| crystal | space group | case | functional | remark | result |
|---|---|---|---|---|---|
| amorphous In2O3 | - | O atom (bonded to 4 In at 2.20 to 2.31 Å), defect-free, quenched sample 6 | r²SCAN | such values missed their lab check; a learned potential made the glass | quadrupole coupling C_Q of ¹⁷O 1.94 MHz; field-gradient asymmetry η 0.23 |
| a-SiO2 with OH (reconstructed) + 4.1 HF nm⁻² | - | recoil ejection of SiF2(OH) from the surface, 15.33 eV center-of-mass recoil of SiF2(OH) along the outward normal, with its Si atom 2.76 Å below the highest atom and 1 Si-O bond to the substrate, cell area 1.45 nm², T = 0 K, one trajectory | r2SCAN molecular dynamics | a learned potential made the glass | magnetic moment within the SiF2(OH)'s atomic spheres (at 8.8 fs) 0.00 μB; magnetic moment within the SiF2(OH)'s atomic spheres (at 19.3 fs) 0.00 μB; magnetic moment within the SiF2(OH)'s atomic spheres (at 29.8 fs) 0.00 μB; magnetic moment within the SiF2(OH)'s atomic spheres (at 43.3 fs) 0.00 μB; magnetic moment within the SiF2(OH)'s atomic spheres (at 59.8 fs) 0.00 μB; magnetic moment within the SiF2(OH)'s atomic spheres (at 85.3 fs) 0.00 μB |
| the first intermediate in the aqueous cleavage of the Ga-As bond of Ga(OH)2(H2O)-AsH2 (a cluster model of GaAs) by HF | - | 6 further explicit waters, etchant at 1 mol/L, a path on which the metal first binds the new group; at this point: with the bond whole and a new group other than water on the metal | B3LYP-D4/C-PCM | - | Ga-As distance (bond to the leaving group) 2.421 Å; Ga-F distance (new bond) 1.863 Å; angle between the new bond and the bond to the leaving group 114 degrees |
| HfO2 | Pca21 | Sr on Hf's site next to Ta on Hf's site, charge 0, spin 1/2, about C1 symmetry, nucleus: Sr with 8 O at 2.31 to 3.05 Å, part of the defect, 2.32 Å from the atom with the most spin | r2SCAN on HSE06 geometries | this charge is never the stable one; the electron may be partly the host's own; the isotropic part lacks core polarization | isotropic ⁸⁷Sr hyperfine coupling a -24.2 MHz; axial ⁸⁷Sr hyperfine coupling b (A∥ = a + 2b) -7.21 MHz |
| monoclinic polymorph of ZrO2 (space group P21/c) | - | 0% biaxial strain relative to the polar phase's (011) plane, lowest-energy orientation for this phase | HSE06 on r2SCAN+rVV10 geometries | not checked against measurements | energy relative to the polar Pca21 film 39.9 meV per formula unit |
| Σ3 (112) symmetric tilt grain boundary about [1-10] in f.c.c. Ir | - | pulled along its normal at 0 K with the lateral lattice held, 32-site bicrystal 2.7 Å across at its narrowest with boundaries 13 Å apart, 450 eV cutoff, strain counted from the clean bicrystal's length | r²SCAN | not fully relaxed | radius of the largest void, to the nearest nucleus (at 21% strain) 3.5 Å; largest lateral slip between neighbouring atoms (at 21% strain) 4.4 Å |
| bare Mo(110) | - | C atom (in C8H20N2Si; bonded to 2 H, N and C; C-N 1.46 Å, C-C 1.52 Å; one of 2 alike) of reacted SiH2(NEt2)2 (split into C8H21N2Si (on Mo) and H (on Mo)), coverage 0.65 per nm² | r2SCAN+rVV10 | other products may be lower | shortest bond length C-H 1.09 Å; longest bond length C-H 1.10 Å; height above the adsorbate-free surface's top heavy atom 3.9 Å |
| amorphous In-Ga-Zn-O (In:Ga:Zn = 2:3:1) | - | O atom (neighbours Ga at 1.82 Å (which has 4 O), Ga at 1.83 Å (3 O), In at 2.22 Å (6 O); 4.03 Å from the defect) at an O vacancy holding one H (charge 0; as H on metal; the missing O was bonded to 3 In; nearest metals In at 2.0 Å, In at 2.1 Å, Ga at 2.4 Å, In at 2.6 Å and Ga at 3.1 Å) | HSE06 on r2SCAN geometries | not checked against measurements; a learned potential made the glass; it may ionize in a larger cell; this form is never the stable one in HSE06 | isotropic ¹⁷O hyperfine coupling -47.1 MHz; principal ¹⁷O hyperfine value (smallest in size) -34.1 MHz; principal ¹⁷O hyperfine value (middle in size) -34.8 MHz; principal ¹⁷O hyperfine value (largest in size) -72.5 MHz |
| B1 MgO | - | Zr(Mg), defect charge +1, spin moment 1 μB, 1×10²⁰ defects per cm³, phonon-electron scattering not included | r2SCAN + T-matrix and Boltzmann transport | this method missed its lab check on dopants that give free carriers; the defect's scattering is probably a little low; leaves out scattering by the defect's spin or reorientation | lattice thermal conductivity at 300 K (with only the defect's force-constant change) 44.0 W/(m K) |
| monoclinic HfO2(001) on amorphous SiO2 | - | Si atom (bonded to 3 O at 1.60 to 1.66 Å and 1 Si at 2.38 Å; 1.4 Å from the defect's centre; 1.4 Å into the amorphous SiO2 from the interface) at an O vacancy (charge 0; 1.9 Å into the amorphous SiO2 from the interface) in a stack | HSE06 | one small model of the interface | intrinsic-atomic-orbital (IAO) charge of Si (ground state) 1.35 e |
| Cl on O's site in amorphous In-Zn oxide (In:Zn = 1:1) | - | mean over sites | HSE06 | a learned potential made the glass; not checked against measurements; the sites that gave a value needn't be typical; some of the neutral vacancies are shallow in r2SCAN, and may ionise in a larger cell | Fermi level, counted upwards from the conduction band minimum, at which the ion takes two electrons and parts into a neutral O vacancy and a distant ion (charge +1) 0.76 eV |
| amorphous silicon oxyfluoride (SiOF) whose F atomic fraction is 7% (represented by Si36F8O68) | - | one HCl molecule, at one cell's bottleneck, in a ring of 10 Si and 10 O atoms, centred 1.74 Å from the nearest atom of the undisturbed glass, closest contact H to O 1.82 Å | r2SCAN+rVV10 | not checked against measurements; the glass is a bond-switching model | barrier to permeation (highest point of the easiest path through the glass, relative to the free gas) 1.00 eV; barrier to diffusion (highest point of the easiest path through the glass, relative to the lowest site) 1.41 eV; zero-point correction to the barrier to permeation 0.07 eV |
| bare W(110) surface | - | N atom (bonded to 2 C and Zr, and to W of the surface; one of 2 alike) of intact adsorbed ZrCp(NMe2)3, areal coverage of 0.88 per square nanometer | r2SCAN+rVV10 | partly dissociated, with a bond stretched by over 18% | bond length N-C 1.47 Å; bond length N-Zr 2.22 Å; bond length N-W (to the surface) 2.23 Å; height above the adsorbate-free surface's top heavy atom 2.3 Å |
| Rh(CH2CHCH) on the Al-precovered (11.9 atoms nm⁻²), Al/Rh-terminated RhAl(110) surface | - | supercell area of 1.01 nm² | rev-vdW-DF2 | - | work function change on adsorption -0.43 eV; highest harmonic wavenumber of the adsorbate 2981 cm-1 |
| fourth transition state in the aqueous cleavage of the Si-O bond of Si-OH at a corner of the cage Si4O6, whose other corners bear H (a cluster model of SiO2) by water | - | 3 further explicit waters, in pure water, associative path; at this point: Si-O breaks | ωB97M-V/SMD//B3LYP-D4 | - | Si-O Wiberg bond order (bond to the leaving group) 0.20; intrinsic atomic orbital charge on the central Si 1.89 e; intrinsic atomic orbital charge on the leaving O -0.75 e |
| parallel bilayer of H-WTe2 on SnS2 in AbC BcB stacking | - | anion positions in capital letters, lowest plane first, strained to remove the lattice mismatch | optB86b-vdW | not checked against measurements; rough, as the gap is nearly or fully closed | valence band maximum relative to the vacuum above -4.942 eV; conduction band minimum relative to the vacuum above -4.929 eV |
| ordered Hf0.5Zr0.5O2 | No. 7 | C(O), on the O sublattice with 2 Hf and 2 Zr neighbours, average bond length 2.19 Å, total magnetization 0 μB for q = +2 and 1 μB for q = +1, in a metastable structure at q = +1 | HSE06 | it has rearranged away from the named sites; one charge is never the lowest (negative U); the host also self-traps holes; such energies were too low in their lab check | vertical emission energy if radiative (hole capture at charge +1) 3.30 eV; vertical photoionization energy (hole release from charge +2) 5.39 eV |
| amorphous InGaZnO4 with 6.9 OH/nm² | - | band of the bend of OH bonded to two Zn (the lower in wavenumber of 2 such; one mode per cell) at the reacting site after the step O-H* + Si(OEt)4 → O-Si(OEt)3* + EtOH, 1.2 nm² surface cell | GGA-PBEsol | not checked against measurements; one small patch, and a learned potential made the glass; the product may have lower forms | infrared intensity (per cell, field normal to the surface) 1.2 km/mol |
| gas-phase SiH2Cl2 activation by IrCl(CO)3 through oxidative addition to yield Ir(SiH2Cl)Cl2(CO)3 | - | - | PBE0-D3(BJ)//ωB97X-D3(BJ) | the same calculation in ωB97M-V missed its lab check on transition metals' reaction enthalpies | reaction enthalpy at 298 K 17.2 kJ/mol |
| amorphous In-Ga-Zn-O (In:Ga:Zn = 3:2:1) | - | In atom (with a share of the trapped electrons; neighbours O at 2.08, 2.28, 2.34 and 2.40 Å; nearest metal Ga at 2.79 Å; 4.92 Å from the defect) at interstitial H (charge -1; as a hydroxyl; nearest metals Ga at 2.3 Å, Ga at 2.6 Å, Zn at 2.6 Å, Ga at 2.7 Å and In at 2.9 Å) | HSE06 ΔSCF on r2SCAN geometries | not checked against measurements; a learned potential made the glass; it may ionize in a larger cell; metals trap two of the electrons, and in HSE06 such forms are almost never as stable as charge +1; without the cell's charged background, about 0.2 eV higher per unit of positive charge | core-level In 3d binding-energy shift (relative to its element's mean in the defect-free film) -0.50 eV |
| BN | No. 216 | (V(N)–Mg(B)) defect complex, charge +1, spin 1/2, about C3v symmetry, nucleus: B with 4 N at 1.55 to 1.57 Å, 2.56 Å from the atom with the most spin, mean of 3 alike | r2SCAN on HSE06 geometries | - | net spin on the atom (in its Voronoi cell) 0.003 electrons |
| GaF3(01-12) slab at its fivefold-coordinated site | - | reaction GaBr* + F* + HBr(g) → GaBr2* + HF(g) at a top Ga atom (originally bonded to 5 F), 2.01 nm² supercell | r2SCAN+rVV10 | not checked against measurements; a state may be metastable | reaction energy of the ligand's uptake 0.16 eV |
| amorphous In-Ga-Zn oxide (In:Ga:Zn = 3:1:1) | - | O atom (bonded to 2 In and 2 Zn; to 1 In and 2 Zn without the defect; 2.71 Å from the defect) at an O vacancy holding one H (charge -1; as H on metal; the missing O was bonded to 2 In and 2 Zn; nearest metals Zn at 1.8 Å, Zn at 1.9 Å, In at 2.1 Å, In at 2.6 Å and Zn at 3.7 Å) | r²SCAN | such values missed their lab check; a learned potential made the glass; it may ionize in a larger cell; metals trap two of the electrons, and in HSE06 such forms are almost never as stable as charge +1 | quadrupole coupling C_Q of ¹⁷O 4.77 MHz; field-gradient asymmetry η 0.48 |
| ordinary Si–N bond near the interface between the Si3N4 film and the polar surfaces of Al0.25Ga0.75N | - | 1.1 Å into the amorphous Si3N4 from interface 2, the N face, (000-1), of Al0.25Ga0.75N against Si3N4, total charge 0, reaction: Si-N + H2 → Si-H + H-N | RPBE | one path at one site in one model; the bonds that change differ from those named; not checked against measurements | energy of the initial state relative to the neutral site alone and H2 in the gas 0.51 eV; energy of the transition state relative to the neutral site alone and H2 in the gas 3.02 eV; energy of the final state relative to the neutral site alone and H2 in the gas 0.95 eV |
| trigonal YOF | - | Re(Y) | HSE06 | spin-orbit coupling matters here, and is left out; less sure for a partly filled d or f shell; the host's gap may be too narrow | transition level above valence band (+3/+2) 1.89 eV; transition level below conduction band (+3/+2) 4.75 eV; transition level above valence band (+2/+1) 3.79 eV; transition level below conduction band (+2/+1) 2.85 eV; transition level above valence band (-1/-2) 5.51 eV; transition level below conduction band (-1/-2) 1.13 eV |
| VN | No. 187 | vacancy-mediated nickel diffusion, occupying the N lattice site, associated with a missing N atom | RPBE on r2SCAN geometries | the same calculation in r2SCAN missed its lab check; a lower path may be missing | activation energy of diffusion at a fixed vacancy concentration 2.10 eV |
| Al diffusion along the coincidence interface between Cu (111) and Ti (0001) | - | 4:3 surface unit cells, twist angle 30°, in-plane strain in Ti of -0.6% and -0.6% | RPBE | the same calculation in r2SCAN missed its lab check; an idealized interface | energy of the substitutional Al above the most stable state of Al there 0.00 eV; energy of the pair of substitutional Al and a vacancy on Cu sites above the most stable state of Al there 0.65 eV |
| Zr | No. 194 | Ag substituting for Zr at an ⟨a⟩-type edge dislocation on the prismatic plane, 1/3⟨11-20⟩(1-100) slip system, line direction ξ = [0001], 1 defect per 10.2 Å of line length | RPBE on PBEsol geometries | the same calculation in r2SCAN missed its lab check in other metals | binding energy to the dislocation (positive if they attract) 0.54 eV |
| RuTi | No. 221 | K dissolved, chemical-potential range limited by precipitation of the pure elements or by vacancies forming spontaneously, without other compounds as competing phases | r²SCAN | this method missed its lab check | equilibrium activation energy of diffusion by Ru vacancies, from its most stable site (Ru-rich) 9.10 eV; equilibrium activation energy of diffusion by Ru vacancies, from its most stable site (Ti-rich) 4.73 eV |
| amorphous In-Ga-Zn oxide (In:Ga:Zn = 2:1:2) | - | O atom (bonded to 2 In and 2 Ga at 1.89 to 2.48 Å), defect-free, quenched sample 7 | HSE06 on r2SCAN geometries | such values missed their lab check; a learned potential made the glass | quadrupole coupling C_Q of ¹⁷O 2.01 MHz |
| single Co adatom on one pseudomorphic layer of Pd grown on Cu(111) | - | - | RPBE | the same calculation in r2SCAN+rVV10 missed its lab check on metal adatoms; the adatom is metastable, as it's lower once it enters or rearranges the surface; the adatom is partly embedded, or the surface buckles under it; the added element's arrangement is assumed | adsorption energy from the free atom (negative if bound) -2.467 eV |
| gaseous LaO | - | name: lanthanum monoxide | binary-encounter-Bethe (BEB) theory on G0W0 levels//ωB97X-D3(BJ) | not checked against measurements | total electron-impact ionization cross section at 50 eV 9.01 Å²; total electron-impact ionization cross section at 70 eV 8.98 Å²; total electron-impact ionization cross section at 100 eV 8.42 Å²; total electron-impact ionization cross section at 200 eV 6.45 Å²; total electron-impact ionization cross section at 500 eV 3.72 Å²; total electron-impact ionization cross section at 1000 eV 2.24 Å² |